{"compound": "rutile tin(IV) oxide", "system": "(N_O + Va_O) complex, charge +2, spin 1/2, about C2v symmetry, nucleus: Sn with 5 O at 2.03 to 2.06 Å and 1 N at 2.25 Å, 2.25 Å from the atom with the most spin", "method": "PBEsol on HSE06 geometries", "remark": "the isotropic part lacks core polarization", "isotropic ¹¹⁹Sn hyperfine coupling constant A_iso [MHz]": 148, "anisotropic part (A∥ − a)/2 of the ¹¹⁹Sn hyperfine interaction [MHz]": 4.78}